Calculated properties

## gas-phase abstraction Nb((CH3)3CN)(N(CH3)2)3 + H → Nb(CH3C(CH2)(CH3)N)(N(CH3)2)3 + H2
ωB97M-V//ωB97X-D3(BJ) results
transmission coefficient κ (Eckart tunneling, highest TS, 100 °C): 3.7
transmission coefficient κ (Eckart tunneling, highest TS, 200 °C): 2.2
transmission coefficient κ (Eckart tunneling, highest TS, 300 °C): 1.7
transmission coefficient κ (Eckart tunneling, highest TS, 400 °C): 1.5